First-principles data

With LDA, we obtain for NbTi3Si2Ge2 (No. 47) (ε_[001] = -1.5%, uniaxial) a V/N of 15 Å^3/atom. With MACE-MPA-0 (machine-learned potential), we obtain for MoAg (Cmmm) an E_f of 0.5 eV per atom. Calculations on Ta2Nb3C2N3 (Amm2) (+3.6% biaxial strain in the (001) plane) with rev-vdW-DF2 yield an electronic density of states near the Fermi level (within about 0.2 eV) of 0.523 states/eV per atom. Calculations on a sheet of TaMoS2Se2 with PW91 yield an electronic density of states near the Fermi level (within about 0.2 eV) of 0.511 states/eV per atom. Calculations on GaAl2BN4 (No. 156) with GW (G0W0 from PBE) yield a computed band gap Eg of 4.9 eV. Calculations on HfZrSnO6 (No. 156) (P = 5 GPa) with PBEsol yield an electron effective mass of 0.68 m_e. With r2SCAN, we obtain for KNa2AuO2 (I4mm) an electron effective mass of 1.02 m_e. With LDA, we obtain for Mo2S3Te (No. 31) (remark: doubtful: it includes the strain energy of another functional's geometry) an E_f of -0.9 eV per atom. With PBE, we obtain for SnPtS4 (No. 10) an electron effective mass of 0.53 m_e. With LDA, we obtain for Fe2PtPd (Cmmm) a computed band gap Eg of 0.0 eV. Calculations on Mg3HgF8 (C2/m) with SevenNet-l3i5 (machine-learned potential) yield a bulk modulus B0 of 79 GPa. With rev-vdW-DF2, we obtain for PbZnS2 (No. 166) (biaxially strained by -1.5% in the (0001) plane) (remark: doubtful: the gap is so narrow that the bands may be inverted) an electron effective mass of 0.28 m_e. Calculations on Ga2PSb (No. 160) (using the In2PSb cell parameters) with PBE yield an electronic density of states near the Fermi level (within about 0.2 eV) of 0.114 states/eV per atom. With LDA, we obtain for TiS2 (titanium disulfide) (No. 164) (ε_[11-20] = +0.75%, uniaxial) a mean carrier speed at the Fermi energy of 3.500 10⁵ m/s, a strain-induced change in total energy of 0.466 meV per atom and a uniaxial tensile stress (negative in compression) of 1.160 GPa. Calculations on 1T-NbS2 (P-3m1) with rVV10 yield an electronic density of states near the Fermi level (within about 0.2 eV) of 0.639 states/eV per atom and a mean carrier speed at the Fermi energy of 4.192 10⁵ m/s. With PBEsol, we obtain for GeSiO4 (No. 109) (+1% axial strain along [110] at fixed cross-section) a hole effective mass mh* harmonically averaged over directions of 1.257 m_e, a strain-induced change in total energy of 0.709 meV per atom and a uniaxial tensile stress (negative in compression) of 3.326 GPa.